First-principles data

At the r²SCAN level, HgNaPbSb (F-43m) shows a formation energy from the elements of -0.2 eV atom⁻¹. According to RPA@r2SCAN, Ga₂MgO₆Si (R3) has a formation energy from the elements of -2.6 eV atom⁻¹.